Relaxed structures from a DFT study of CH2 adsorbed on Si-terminated PtSi(011) (axes b < a < c) precovered with 3.8 CH3 per nm²

They can include metastable forms and reference structures, such as a clean host or a free molecule. Learned potentials proposed many of the starting structures, and made any amorphous part.

A slab (C7H20Pt48Si48), relaxed in rev-vdW-DF2 with the first 48 atoms held:
123
Lattice="13.2958 0 0 -5.9615 11.8844 0 0 0 25" pbc="T T F"
Si 6.135 1.099 6
Si 12.101 1.52 6
Si 1.321 4.07 6
Si 7.286 4.491 6
Si -3.494 7.041 6
Si 2.472 7.462 6
Si 4.988 10.012 6
Si -2.342 10.433 6
Pt 3.877 0.831 6.859
Pt 8.06 2.352 6.859
Pt -0.938 3.802 6.859
Pt 3.245 5.323 6.859
Pt 7.544 6.773 6.859
Pt -1.569 8.294 6.859
Pt 2.729 9.744 6.859
Pt 6.912 11.265 6.859
Pt 10.164 0.376 7.21
Pt 1.167 1.826 7.21
Pt 5.35 3.347 7.21
Pt 9.648 4.797 7.21
Pt 0.535 6.318 7.21
Pt 4.834 7.768 7.21
Pt -4.279 9.289 7.21
Pt 0.019 10.739 7.21
Si 7.906 0.108 8.069
Si 10.422 2.658 8.069
Si 3.091 3.079 8.069
Si 5.607 5.629 8.069
Si -1.723 6.051 8.069
Si 0.793 8.601 8.069
Si 6.758 9.022 8.069
Si -4.021 11.572 8.069
Si 4.608 0.151 9.099
Si 7.124 2.701 9.099
Si -0.206 3.122 9.099
Si 2.31 5.672 9.099
Si 8.275 6.093 9.099
Si -2.505 8.643 9.099
Si 3.461 9.065 9.099
Si 5.977 11.615 9.099
Pt 0.567 0.984 9.958
Pt 4.866 2.433 9.958
Pt 9.049 3.955 9.958
Pt 0.051 5.405 9.958
Pt 4.234 6.926 9.958
Pt 8.533 8.376 9.958
Pt -0.58 9.897 9.958
Pt 3.719 11.347 9.958
Pt 6.941 0.468 10.274
Pt 11.183 1.951 10.261
Pt 2.121 3.443 10.263
Pt 6.364 4.931 10.256
Pt -2.683 6.412 10.263
Pt 1.542 7.908 10.261
Pt 5.793 9.385 10.268
Pt -3.26 10.873 10.261
Si 2.852 1.3 11.075
Si 8.944 1.637 11.079
Si -1.957 4.26 11.074
Si 4.125 4.611 11.107
Si 6.498 7.238 11.096
Si -0.707 7.599 11.149
Si 1.705 10.208 11.079
Si 7.789 10.559 11.079
Si -0.435 1.197 12.299
Si 5.514 1.597 12.287
Si 8.06 4.141 12.287
Si 0.722 4.596 12.301
Si 3.26 7.122 12.275
Si 9.185 7.566 12.316
Si -1.595 10.094 12.277
Si 4.374 10.532 12.294
Pt 5.723 3.905 13.015
Pt 0.905 6.912 12.999
Pt -3.962 9.892 13.024
Pt 10.516 0.958 13.062
Pt 1.55 2.392 13.058
Pt 10.029 5.352 13.057
Pt 5.219 8.333 13.103
Pt 0.388 11.277 13.079
Pt 3.563 0.398 13.155
Pt 7.823 1.845 13.158
Pt -1.242 3.378 13.155
Pt 3.029 4.843 13.206
Pt 7.236 6.32 13.152
Pt 2.453 9.31 13.152
Pt 6.668 10.797 13.165
Pt -1.868 7.841 13.296
Si 1.294 0.154 14.131
Si 3.818 2.695 14.124
Si 9.774 3.102 14.115
Si -0.983 5.702 14.106
Si 7.474 8.643 14.119
Si 0.225 9.058 14.126
Si 2.67 11.606 14.137
Si 4.965 6.068 14.151
C -1.167 8.757 15.272
H -1.802 9.607 15.542
C 9.368 3.371 15.941
C -0.602 5.408 15.937
C 7.842 8.37 15.948
C 0.94 0.341 15.983
C 4.204 2.488 15.958
H 8.659 4.207 16.032
C 3.005 11.305 15.97
H 5.074 1.826 16.08
H -0.163 4.406 16.059
H 8.799 7.837 16.054
H -1.093 8.003 16.059
H 3.82 10.573 16.079
H 7.271 11.848 16.23
H 0.992 1.402 16.269
H 0.123 6.146 16.308
H 8.91 2.476 16.384
H 4.435 3.471 16.397
H 7.042 7.769 16.406
H 9.261 0.351 16.477
H 3.347 2.049 16.489
H 10.284 3.618 16.499
H -1.524 5.468 16.536
H 7.914 9.335 16.472
H 2.101 10.901 16.452
H -4.274 11.662 16.563

A slab (C7H20Pt48Si48), relaxed in rev-vdW-DF2 with the first 48 atoms held:
123
Lattice="13.2958 0 0 -5.9615 11.8844 0 0 0 25" pbc="T T F"
Si 6.135 1.099 6
Si 12.101 1.52 6
Si 1.321 4.07 6
Si 7.286 4.491 6
Si -3.494 7.041 6
Si 2.472 7.462 6
Si 4.988 10.012 6
Si -2.342 10.433 6
Pt 3.877 0.831 6.859
Pt 8.06 2.352 6.859
Pt -0.938 3.802 6.859
Pt 3.245 5.323 6.859
Pt 7.544 6.773 6.859
Pt -1.569 8.294 6.859
Pt 2.729 9.744 6.859
Pt 6.912 11.265 6.859
Pt 10.164 0.376 7.21
Pt 1.167 1.826 7.21
Pt 5.35 3.347 7.21
Pt 9.648 4.797 7.21
Pt 0.535 6.318 7.21
Pt 4.834 7.768 7.21
Pt -4.279 9.289 7.21
Pt 0.019 10.739 7.21
Si 7.906 0.108 8.069
Si 10.422 2.658 8.069
Si 3.091 3.079 8.069
Si 5.607 5.629 8.069
Si -1.723 6.051 8.069
Si 0.793 8.601 8.069
Si 6.758 9.022 8.069
Si -4.021 11.572 8.069
Si 4.608 0.151 9.099
Si 7.124 2.701 9.099
Si -0.206 3.122 9.099
Si 2.31 5.672 9.099
Si 8.275 6.093 9.099
Si -2.505 8.643 9.099
Si 3.461 9.065 9.099
Si 5.977 11.615 9.099
Pt 0.567 0.984 9.958
Pt 4.866 2.433 9.958
Pt 9.049 3.955 9.958
Pt 0.051 5.405 9.958
Pt 4.234 6.926 9.958
Pt 8.533 8.376 9.958
Pt -0.58 9.897 9.958
Pt 3.719 11.347 9.958
Pt 6.94 0.475 10.267
Pt 11.182 1.957 10.267
Pt 2.122 3.442 10.262
Pt 6.363 4.931 10.269
Pt -2.686 6.415 10.258
Pt 1.555 7.897 10.26
Pt 5.803 9.38 10.264
Pt -3.272 10.872 10.263
Si 2.825 1.296 11.094
Si 8.939 1.646 11.082
Si -1.958 4.266 11.075
Si 4.116 4.614 11.074
Si 6.54 7.23 11.148
Si -0.687 7.585 11.071
Si 1.702 10.212 11.072
Si 7.783 10.559 11.124
Si -0.429 1.201 12.283
Si 5.506 1.614 12.291
Si 8.042 4.161 12.318
Si 0.702 4.593 12.302
Si 3.233 7.147 12.291
Si 9.176 7.54 12.262
Si -1.58 10.091 12.292
Si 4.364 10.548 12.287
Pt 10.052 5.341 13.017
Pt 5.219 8.361 13.012
Pt -3.933 9.84 13.042
Pt 10.505 0.963 13.05
Pt 1.545 2.407 13.092
Pt 5.686 3.921 13.067
Pt 0.883 6.902 13.052
Pt -1.805 7.804 13.149
Pt 2.404 9.319 13.148
Pt 0.388 11.302 13.06
Pt 3.551 0.376 13.153
Pt 7.814 1.869 13.16
Pt -1.24 3.364 13.153
Pt 3.016 4.859 13.159
Pt 6.673 10.842 13.238
Pt 7.283 6.297 13.295
Si 3.796 2.694 14.114
Si 9.774 3.117 14.121
Si -1.002 5.671 14.126
Si 4.98 6.124 14.111
Si 7.446 8.714 14.119
Si 0.136 9.052 14.128
Si 2.653 11.617 14.126
Si 1.291 0.163 14.169
C 7.795 7.333 15.265
H 8.84 7.146 15.534
C 9.357 3.382 15.944
C 4.542 6.34 15.941
C 4.125 2.416 15.951
H 8.585 4.163 16.021
C -0.662 5.428 15.974
C -0.254 9.267 15.963
C 3.023 11.365 15.964
H 5.084 1.893 16.083
H 3.45 6.285 16.061
H 7.088 7.077 16.058
H -1.013 10.055 16.081
H 3.531 10.402 16.12
H -0.266 4.419 16.159
H 9.643 0.28 16.331
H 0.08 6.162 16.32
H 4.88 7.319 16.31
H 3.319 1.804 16.383
H 8.97 2.46 16.4
H -0.649 8.337 16.395
H 4.168 3.379 16.48
H 10.25 3.707 16.498
H 5.008 5.545 16.544
H 0.653 9.559 16.513
H 2.087 11.375 16.543
H -1.591 5.559 16.55

A slab (C7H20Pt48Si48), relaxed in rev-vdW-DF2 with the first 48 atoms held:
123
Lattice="13.2958 0 0 -5.9615 11.8844 0 0 0 25" pbc="T T F"
Si 6.135 1.099 6
Si 12.101 1.52 6
Si 1.321 4.07 6
Si 7.286 4.491 6
Si -3.494 7.041 6
Si 2.472 7.462 6
Si 4.988 10.012 6
Si -2.342 10.433 6
Pt 3.877 0.831 6.859
Pt 8.06 2.352 6.859
Pt -0.938 3.802 6.859
Pt 3.245 5.323 6.859
Pt 7.544 6.773 6.859
Pt -1.569 8.294 6.859
Pt 2.729 9.744 6.859
Pt 6.912 11.265 6.859
Pt 10.164 0.376 7.21
Pt 1.167 1.826 7.21
Pt 5.35 3.347 7.21
Pt 9.648 4.797 7.21
Pt 0.535 6.318 7.21
Pt 4.834 7.768 7.21
Pt -4.279 9.289 7.21
Pt 0.019 10.739 7.21
Si 7.906 0.108 8.069
Si 10.422 2.658 8.069
Si 3.091 3.079 8.069
Si 5.607 5.629 8.069
Si -1.723 6.051 8.069
Si 0.793 8.601 8.069
Si 6.758 9.022 8.069
Si -4.021 11.572 8.069
Si 4.608 0.151 9.099
Si 7.124 2.701 9.099
Si -0.206 3.122 9.099
Si 2.31 5.672 9.099
Si 8.275 6.093 9.099
Si -2.505 8.643 9.099
Si 3.461 9.065 9.099
Si 5.977 11.615 9.099
Pt 0.567 0.984 9.958
Pt 4.866 2.433 9.958
Pt 9.049 3.955 9.958
Pt 0.051 5.405 9.958
Pt 4.234 6.926 9.958
Pt 8.533 8.376 9.958
Pt -0.58 9.897 9.958
Pt 3.719 11.347 9.958
Pt 6.938 0.474 10.274
Pt 11.18 1.954 10.262
Pt 2.122 3.444 10.267
Pt 6.371 4.925 10.264
Pt -2.683 6.416 10.267
Pt 1.536 7.909 10.263
Pt 5.797 9.381 10.258
Pt -3.262 10.873 10.263
Si 2.849 1.3 11.075
Si 8.936 1.644 11.083
Si -1.963 4.264 11.074
Si 4.129 4.613 11.074
Si 6.522 7.235 11.114
Si -0.711 7.601 11.145
Si 1.699 10.213 11.076
Si 7.795 10.541 11.094
Si -0.452 1.204 12.297
Si 5.502 1.619 12.297
Si 8.025 4.169 12.298
Si 0.699 4.598 12.296
Si 3.227 7.122 12.27
Si 9.166 7.582 12.306
Si -1.606 10.101 12.274
Si 4.349 10.555 12.286
Pt 10.011 5.361 13.045
Pt 0.886 6.917 13.009
Pt 5.186 8.343 13.023
Pt 10.499 0.972 13.063
Pt 1.536 2.391 13.061
Pt 5.693 3.93 13.061
Pt -3.965 9.901 13.06
Pt 0.376 11.289 13.081
Pt 3.56 0.404 13.155
Pt 7.806 1.866 13.162
Pt -1.258 3.383 13.157
Pt 3.015 4.835 13.154
Pt 7.238 6.35 13.214
Pt 2.433 9.32 13.156
Pt 6.649 10.794 13.159
Pt -1.886 7.847 13.281
Si 1.279 0.164 14.126
Si 3.796 2.696 14.134
Si 9.755 3.122 14.115
Si -1.006 5.709 14.103
Si 4.96 6.093 14.122
Si 7.451 8.642 14.142
Si 0.207 9.066 14.123
Si 2.65 11.623 14.137
C -1.19 8.761 15.259
H -1.828 9.608 15.53
C 9.364 3.384 15.946
C -0.633 5.41 15.935
C 0.882 0.317 15.964
C 4.14 2.467 15.983
C 4.601 6.339 15.957
H -1.127 7.999 16.039
C 3 11.323 15.967
H -0.096 0.805 16.092
H 8.748 4.29 16.057
H -0.172 4.417 16.052
H 3.592 6.759 16.09
H 3.838 10.618 16.07
H 5.192 2.709 16.195
H 3.954 1.429 16.294
H 0.071 6.161 16.321
H 8.808 2.531 16.36
H 5.338 7.036 16.383
H -5.12 11.201 16.421
H 9.229 0.376 16.475
H 1.646 0.92 16.476
H 10.297 3.515 16.516
H -1.561 5.444 16.526
H 4.663 5.38 16.492
H 2.11 10.891 16.45
H 3.492 3.139 16.567

A slab (C7H20Pt48Si48), relaxed in rev-vdW-DF2 with the first 48 atoms held:
123
Lattice="13.2958 0 0 -5.9615 11.8844 0 0 0 25" pbc="T T F"
Si 6.135 1.099 6
Si 12.101 1.52 6
Si 1.321 4.07 6
Si 7.286 4.491 6
Si -3.494 7.041 6
Si 2.472 7.462 6
Si 4.988 10.012 6
Si -2.342 10.433 6
Pt 3.877 0.831 6.859
Pt 8.06 2.352 6.859
Pt -0.938 3.802 6.859
Pt 3.245 5.323 6.859
Pt 7.544 6.773 6.859
Pt -1.569 8.294 6.859
Pt 2.729 9.744 6.859
Pt 6.912 11.265 6.859
Pt 10.164 0.376 7.21
Pt 1.167 1.826 7.21
Pt 5.35 3.347 7.21
Pt 9.648 4.797 7.21
Pt 0.535 6.318 7.21
Pt 4.834 7.768 7.21
Pt -4.279 9.289 7.21
Pt 0.019 10.739 7.21
Si 7.906 0.108 8.069
Si 10.422 2.658 8.069
Si 3.091 3.079 8.069
Si 5.607 5.629 8.069
Si -1.723 6.051 8.069
Si 0.793 8.601 8.069
Si 6.758 9.022 8.069
Si -4.021 11.572 8.069
Si 4.608 0.151 9.099
Si 7.124 2.701 9.099
Si -0.206 3.122 9.099
Si 2.31 5.672 9.099
Si 8.275 6.093 9.099
Si -2.505 8.643 9.099
Si 3.461 9.065 9.099
Si 5.977 11.615 9.099
Pt 0.567 0.984 9.958
Pt 4.866 2.433 9.958
Pt 9.049 3.955 9.958
Pt 0.051 5.405 9.958
Pt 4.234 6.926 9.958
Pt 8.533 8.376 9.958
Pt -0.58 9.897 9.958
Pt 3.719 11.347 9.958
Pt 11.195 2.008 10.224
Pt -2.68 6.406 10.226
Pt 6.939 0.456 10.266
Pt 2.121 3.443 10.264
Pt 6.371 4.921 10.254
Pt 1.551 7.898 10.282
Pt 5.787 9.368 10.264
Pt -3.254 10.871 10.265
Si 8.887 1.706 11.045
Si 2.854 1.298 11.083
Si 4.124 4.616 11.078
Si 6.523 7.221 11.068
Si -0.692 7.572 11.088
Si 1.699 10.196 11.138
Si 7.798 10.556 11.057
Si -2.011 4.275 11.175
Si -0.413 1.177 12.271
Si 5.507 1.604 12.298
Si 3.172 7.118 12.311
Si 9.17 7.593 12.298
Si -1.554 10.121 12.299
Si 4.36 10.4 12.259
Si 8.102 4.147 12.417
Si 0.599 4.533 12.351
Pt 10.527 0.825 12.682
Pt 5.675 3.927 13.018
Pt 10.002 5.471 12.993
Pt 1.527 2.373 13.056
Pt 2.968 4.823 13.147
Pt 0.835 6.849 13.106
Pt 5.192 8.267 13.055
Pt -3.907 9.867 13.079
Pt 6.692 10.72 13.127
Pt 0.42 11.297 13.077
Pt 3.561 0.393 13.161
Pt 7.815 1.894 13.166
Pt 7.212 6.33 13.153
Pt -1.784 7.861 13.174
Pt -1.396 3.331 13.259
Pt 2.433 9.298 13.262
Si 1.274 0.13 14.116
Si 3.794 2.689 14.12
Si -1.135 5.633 14.147
Si 4.931 6.048 14.115
Si 7.479 8.61 14.127
Si 2.728 11.69 14.117
Si 0.159 9.062 14.164
Si 9.886 2.149 14.563
C 9.483 0.571 15.693
C 0.828 0.35 15.938
H -0.161 0.827 16.018
C 4.148 2.463 15.968
C -0.869 5.431 16.005
C 4.586 6.24 15.961
C 7.78 8.401 15.987
C -0.231 9.361 15.988
H 10.366 0.036 16.079
H 3.568 6.631 16.105
H -1.262 9.727 16.103
H 5.218 2.628 16.164
H 0.032 4.826 16.187
H 3.889 1.445 16.291
H 7.776 7.338 16.266
H 8.758 8.827 16.256
H 1.564 1 16.433
H -1.738 4.909 16.433
H 5.3 6.947 16.407
H 0.461 10.12 16.385
H 8.771 0.768 16.509
H 4.675 5.272 16.473
H -0.751 6.405 16.499
H -5.162 11.265 16.456
H 3.558 3.185 16.554
H -0.112 8.436 16.57
H 6.993 8.923 16.554

A slab (C7H20Pt48Si48), relaxed in rev-vdW-DF2 with the first 48 atoms held:
123
Lattice="13.2958 0 0 -5.9615 11.8844 0 0 0 25" pbc="T T F"
Si 6.135 1.099 6
Si 12.101 1.52 6
Si 1.321 4.07 6
Si 7.286 4.491 6
Si -3.494 7.041 6
Si 2.472 7.462 6
Si 4.988 10.012 6
Si -2.342 10.433 6
Pt 3.877 0.831 6.859
Pt 8.06 2.352 6.859
Pt -0.938 3.802 6.859
Pt 3.245 5.323 6.859
Pt 7.544 6.773 6.859
Pt -1.569 8.294 6.859
Pt 2.729 9.744 6.859
Pt 6.912 11.265 6.859
Pt 10.164 0.376 7.21
Pt 1.167 1.826 7.21
Pt 5.35 3.347 7.21
Pt 9.648 4.797 7.21
Pt 0.535 6.318 7.21
Pt 4.834 7.768 7.21
Pt -4.279 9.289 7.21
Pt 0.019 10.739 7.21
Si 7.906 0.108 8.069
Si 10.422 2.658 8.069
Si 3.091 3.079 8.069
Si 5.607 5.629 8.069
Si -1.723 6.051 8.069
Si 0.793 8.601 8.069
Si 6.758 9.022 8.069
Si -4.021 11.572 8.069
Si 4.608 0.151 9.099
Si 7.124 2.701 9.099
Si -0.206 3.122 9.099
Si 2.31 5.672 9.099
Si 8.275 6.093 9.099
Si -2.505 8.643 9.099
Si 3.461 9.065 9.099
Si 5.977 11.615 9.099
Pt 0.567 0.984 9.958
Pt 4.866 2.433 9.958
Pt 9.049 3.955 9.958
Pt 0.051 5.405 9.958
Pt 4.234 6.926 9.958
Pt 8.533 8.376 9.958
Pt -0.58 9.897 9.958
Pt 3.719 11.347 9.958
Pt 6.942 0.473 10.256
Pt 11.183 1.955 10.264
Pt 2.138 3.434 10.266
Pt 6.367 4.927 10.278
Pt -2.692 6.415 10.265
Pt 1.554 7.897 10.265
Pt 5.787 9.383 10.261
Pt -3.272 10.88 10.254
Si 8.938 1.646 11.075
Si -1.969 4.271 11.068
Si 4.123 4.613 11.081
Si 6.513 7.241 11.086
Si -0.689 7.586 11.076
Si 1.711 10.207 11.082
Si 7.782 10.555 11.111
Si 2.85 1.287 11.16
Si -0.446 1.206 12.278
Si 5.5 1.601 12.271
Si 8.024 4.156 12.299
Si 0.674 4.603 12.284
Si 3.232 7.138 12.289
Si 9.17 7.55 12.283
Si -1.57 10.099 12.316
Si 4.383 10.535 12.311
Pt 10.497 0.963 13.039
Pt 1.53 2.425 13.046
Pt -3.924 9.855 13.016
Pt 0.437 11.286 13.018
Pt -1.277 3.376 13.143
Pt 5.674 3.905 13.085
Pt 10.002 5.357 13.057
Pt 0.877 6.9 13.061
Pt 5.215 8.335 13.069
Pt 7.814 1.872 13.153
Pt 2.995 4.878 13.163
Pt 7.217 6.332 13.169
Pt -1.812 7.798 13.152
Pt 2.436 9.301 13.163
Pt 6.68 10.81 13.21
Pt 3.601 0.345 13.276
Si 1.283 0.17 14.136
Si 3.761 2.76 14.119
Si 9.756 3.117 14.13
Si -1.027 5.666 14.127
Si 4.957 6.091 14.142
Si 7.473 8.648 14.111
Si 0.148 9.055 14.114
Si 2.665 11.614 14.127
C 4.073 1.393 15.286
H 5.1 1.183 15.599
C 7.894 8.472 15.942
C -0.274 9.323 15.934
H 3.316 1.138 16.034
C 9.375 3.324 15.967
C -0.685 5.432 15.976
C 4.548 6.247 15.977
H -1.165 9.967 16.002
C 2.988 11.387 15.981
H 8.454 3.915 16.084
H 3.622 6.827 16.106
H 8.674 7.708 16.077
H -0.435 4.384 16.194
H 3.044 10.319 16.238
H 0.164 6.061 16.28
H 8.264 9.436 16.322
H 3.943 11.858 16.254
H 9.231 2.346 16.448
H 4.403 5.246 16.412
H -0.489 8.368 16.433
H 10.201 3.849 16.469
H 5.362 6.753 16.515
H 7.004 8.182 16.52
H 0.56 9.819 16.453
H -1.572 5.72 16.56
H 2.177 11.852 16.563
